DD-r²SCAN gives a vacancy on the Hf sublattice (VHf) in ordered Hf0.5Zr0.5O2 [Pc, No. 7] (net spin 0 μB at charge 0 and 1 μB at charge -1) (remark: the same atoms are lower as another defect; a lower electronic state was found; such values missed their lab check) a lattice relaxation energy in charge state 0, starting from the relaxed structure of charge state -1 of 2.49 eV and a lattice relaxation energy in charge state -1, starting from the relaxed structure of charge state 0 of 4.21 eV.

DD-r²SCAN gives the F–Ge complex (FN–GeGa) in GaN (gallium mononitride) (net spin 0 μB at charge +3 and 1 μB at charge +2) (remark: one charge is never the lowest (negative U); the pair isn't bound at some charges; from an extrapolated curve; such values missed their lab check) a lattice relaxation energy in charge state +2, starting from the relaxed structure of charge state +3 of 1.93 eV.

HSE06 hybrid DFT predicts that Ga on Si's site next to a vacancy of Si in 4H-SiC [P63mc] (on the hexagonal site of Si and the hexagonal site of Si, net spin 2 μB at charge -1 and 3 μB at charge -2) (remark: the same atoms are lower as another defect; the spin is unsure; may be a broken-symmetry spin state; the pair isn't bound at some charges; such values missed their lab check) has a lattice relaxation energy in charge state -1, starting from the relaxed structure of charge state -2 of 0.23 eV, a dimensionless Huang–Rhys coupling constant S for the defect relaxing in charge state -1 from its charge -2 geometry of 3.4, an effective phonon energy at charge -1, -1/-2 configuration coordinate of 52 meV, a lattice relaxation energy in charge state -2, starting from the relaxed structure of charge state -1 of 0.23 eV, a dimensionless Huang–Rhys coupling constant S for the defect relaxing in charge state -2 from its charge -1 geometry of 3.4 and an effective phonon energy at charge -2, -1/-2 configuration coordinate of 52 meV.

DD-r²SCAN gives Zn on Al's site next to interstitial H in wurtzite AlN [P63mc] (net spin 1 μB at charge -1 and 0 μB at charge -2) (remark: one charge is never the lowest (negative U); the pair isn't bound at some charges; such values missed their lab check) a lattice relaxation energy in charge state -1, starting from the relaxed structure of charge state -2 of 1.32 eV, a dimensionless Huang–Rhys coupling constant S for the defect relaxing in charge state -1 from its charge -2 geometry of 20, an effective phonon energy at charge -1, -1/-2 configuration coordinate of 63 meV, a lattice relaxation energy in charge state -2, starting from the relaxed structure of charge state -1 of 1.65 eV, a dimensionless Huang–Rhys coupling constant S for the defect relaxing in charge state -2 from its charge -1 geometry of 21 and an effective phonon energy at charge -2, -1/-2 configuration coordinate of 74 meV.

DD-r²SCAN predicts that a substitutional Sc impurity (ScC) in C (carbon) [Fd-3m, No. 227] (net spin 0 μB at charge +1 and 1 μB at charge 0) (remark: the spin is unsure; may be a broken-symmetry spin state; such values missed their lab check) has a lattice relaxation energy in charge state +1, starting from the relaxed structure of charge state 0 of 0.13 eV, a dimensionless Huang–Rhys coupling constant S for the defect relaxing in charge state +1 from its charge 0 geometry of 1.7, an effective phonon energy at charge +1, +1/0 configuration coordinate of 78 meV, a lattice relaxation energy in charge state 0, starting from the relaxed structure of charge state +1 of 0.13 eV, a dimensionless Huang–Rhys coupling constant S for the defect relaxing in charge state 0 from its charge +1 geometry of 1.6 and an effective phonon energy at charge 0, +1/0 configuration coordinate of 80 meV.

r2SCAN meta-GGA gives C on Si's site next to a vacancy of O in α-quartz SiO2 [P3221] (net spin 0 μB at charge +2 and 1 μB at charge +1, in a metastable form at charge +2) (remark: one charge is never the lowest (negative U); such values missed their lab check) a lattice relaxation energy in charge state +2, starting from the relaxed structure of charge state +1 of 2.21 eV and a lattice relaxation energy in charge state +1, starting from the relaxed structure of charge state +2 of 2.66 eV.

HISS predicts that the Hf–H complex (Hf_Al–H_i) in sapphire (aluminum(III) oxide) (net spin 0 μB at charge +2 and 1 μB at charge +1, in a metastable form at charge +2) (remark: one charge is never the lowest (negative U); the pair isn't bound at some charges; such values missed their lab check) has a lattice relaxation energy in charge state +2, starting from the relaxed structure of charge state +1 of 5.19 eV and a lattice relaxation energy in charge state +1, starting from the relaxed structure of charge state +2 of 2.19 eV.

r2SCAN meta-GGA gives the Ga–In complex (GaSi–InSi) in Si (elemental silicon) (net spin 0 μB at charge 0 and 1 μB at charge -1) (remark: such values missed their lab check) a lattice relaxation energy in charge state 0, starting from the relaxed structure of charge state -1 of 0.13 eV, a dimensionless Huang–Rhys coupling constant S for the defect relaxing in charge state 0 from its charge -1 geometry of 7.6, an effective phonon energy at charge 0, 0/-1 configuration coordinate of 17 meV, a lattice relaxation energy in charge state -1, starting from the relaxed structure of charge state 0 of 0.17 eV, a dimensionless Huang–Rhys coupling constant S for the defect relaxing in charge state -1 from its charge 0 geometry of 7.9 and an effective phonon energy at charge -1, 0/-1 configuration coordinate of 22 meV.

HISS gives In replacing Hf (InHf) in HfO2 (hafnium(IV) oxide) [Pca21, No. 29] (net spin 0 μB at charge -1 and 1 μB at charge -2) (remark: one charge is never the lowest (negative U); such values missed their lab check) a lattice relaxation energy in charge state -1, starting from the relaxed structure of charge state -2 of 1.44 eV, a dimensionless Huang–Rhys coupling constant S for the defect relaxing in charge state -1 from its charge -2 geometry of 29, an effective phonon energy at charge -1, -1/-2 configuration coordinate of 45 meV, an effective phonon energy at charge -2, -1/-2 configuration coordinate of 34 meV and an emission FWHM at 0 K for hole capture in charge state -2 of 0.63 eV.

HSE06 hybrid DFT predicts that Cd replacing Ge (CdGe) in tetragonal germanium(IV) oxide (net spin 1 μB at charge -1 and 0 μB at charge -2) (remark: such values missed their lab check) has a lattice relaxation energy in charge state -1, starting from the relaxed structure of charge state -2 of 0.73 eV, a dimensionless Huang–Rhys coupling constant S for the defect relaxing in charge state -1 from its charge -2 geometry of 10, an effective phonon energy at charge -1, -1/-2 configuration coordinate of 61 meV, a lattice relaxation energy in charge state -2, starting from the relaxed structure of charge state -1 of 0.78 eV, a dimensionless Huang–Rhys coupling constant S for the defect relaxing in charge state -2 from its charge -1 geometry of 11 and an effective phonon energy at charge -2, -1/-2 configuration coordinate of 64 meV.

r2SCAN meta-GGA predicts that the P–P complex (PSi–PSi) in beta-trisilicon tetranitride (net spin 1 μB at charge -1 and 0 μB at charge -2) (remark: it has rearranged away from the named sites; one charge is never the lowest (negative U); such values missed their lab check) has a lattice relaxation energy in charge state -1, starting from the relaxed structure of charge state -2 of 1.28 eV, a dimensionless Huang–Rhys coupling constant S for the defect relaxing in charge state -1 from its charge -2 geometry of 26, an effective phonon energy at charge -1, -1/-2 configuration coordinate of 44 meV, a lattice relaxation energy in charge state -2, starting from the relaxed structure of charge state -1 of 1.27 eV, a dimensionless Huang–Rhys coupling constant S for the defect relaxing in charge state -2 from its charge -1 geometry of 22 and an effective phonon energy at charge -2, -1/-2 configuration coordinate of 52 meV.

HISS gives W on Ge's site in diamond-cubic Ge [Fd-3m] (net spin 2 μB at charge 0 and 1 μB at charge -1) (remark: the spin is unsure; such values missed their lab check) a lattice relaxation energy in charge state 0, starting from the relaxed structure of charge state -1 of 0.06 eV, a dimensionless Huang–Rhys coupling constant S for the defect relaxing in charge state 0 from its charge -1 geometry of 2.8, an effective phonon energy at charge 0, 0/-1 configuration coordinate of 21 meV, a lattice relaxation energy in charge state -1, starting from the relaxed structure of charge state 0 of 0.06 eV, a dimensionless Huang–Rhys coupling constant S for the defect relaxing in charge state -1 from its charge 0 geometry of 2.8 and an effective phonon energy at charge -1, 0/-1 configuration coordinate of 21 meV.

r2SCAN meta-GGA gives Se replacing O (SeO) in bixbyite diindium trioxide [Ia-3, No. 206] (net spin 0 μB at charge +6 and 1 μB at charge +5) (remark: it has rearranged away from the named sites; one charge is never the lowest (negative U); an unsure charge correction; from an extrapolated curve; such values missed their lab check) a lattice relaxation energy in charge state +6, starting from the relaxed structure of charge state +5 of 1.93 eV and a lattice relaxation energy in charge state +5, starting from the relaxed structure of charge state +6 of 1.80 eV.

r2SCAN meta-GGA predicts that the S–vacancy complex (SO–VO) in monoclinic gallium sesquioxide (on the O site with 3 Ga neighbours at a mean 1.91 Å and the O site with 3 Ga neighbours at a mean 1.91 Å, net spin 0 μB at charge +2 and 1 μB at charge +1, in a metastable form at charge +2) (remark: one charge is never the lowest (negative U); such values missed their lab check) has a lattice relaxation energy in charge state +2, starting from the relaxed structure of charge state +1 of 1.34 eV.

HISS gives Pt on Zn's site in wurtzite ZnO [P63mc] (net spin 1 μB at charge +1 and 0 μB at charge 0) (remark: the spin is unsure; such values missed their lab check) a lattice relaxation energy in charge state +1, starting from the relaxed structure of charge state 0 of 1.20 eV, a dimensionless Huang–Rhys coupling constant S for the defect relaxing in charge state +1 from its charge 0 geometry of 33, an effective phonon energy at charge +1, +1/0 configuration coordinate of 33 meV, a lattice relaxation energy in charge state 0, starting from the relaxed structure of charge state +1 of 1.18 eV, a dimensionless Huang–Rhys coupling constant S for the defect relaxing in charge state 0 from its charge +1 geometry of 45 and an effective phonon energy at charge 0, +1/0 configuration coordinate of 23 meV.

HISS gives Mg on B's site in h-BN [P63/mmc] (net spin 1 μB at charge 0 and 0 μB at charge -1) (remark: it has rearranged away from the named sites; such values missed their lab check) a lattice relaxation energy in charge state 0, starting from the relaxed structure of charge state -1 of 0.75 eV, a dimensionless Huang–Rhys coupling constant S for the defect relaxing in charge state 0 from its charge -1 geometry of 13, an effective phonon energy at charge 0, 0/-1 configuration coordinate of 52 meV, a lattice relaxation energy in charge state -1, starting from the relaxed structure of charge state 0 of 0.82 eV, a dimensionless Huang–Rhys coupling constant S for the defect relaxing in charge state -1 from its charge 0 geometry of 13 and an effective phonon energy at charge -1, 0/-1 configuration coordinate of 56 meV.